CH3C(CH)O* on Co/Si-terminated CoSi2(110) by rev-vdW-DF2 -> minimum adsorbate–surface C–Si distance 1.87 Å, minimum adsorbate–surface C–Co distance 2.06 Å, minimum adsorbate–surface O–Si distance 1.73 Å, maximum C-H bond length within the adsorbate 1.10 Å, length of the longest C-C bond within the adsorbed species 1.50 Å, internal C-O bond length of the adsorbate 1.39 Å
Ni(iPr-dad)2 adsorbed on Ni/Si-terminated NiSi(111) precovered with 1.3 N(CH3)2 per nm², 1.54 nm² cell, iPr-dad: 1,4-diisopropyl-1,4-diazabutadiene by rev-vdW-DF2 -> minimum adsorbate–surface C–Si distance 2.10 Å, length of the longest C-C bond within the adsorbed species 1.54 Å, maximum Ni-N bond length within the adsorbate 1.93 Å, maximum C-N bond length within the adsorbate 1.48 Å